Calculated properties

HSE06 gives the strontium gallium oxide SrGa₂O₄ (P2₁, monoclinic) a formation energy per atom of -2.32 eV per atom.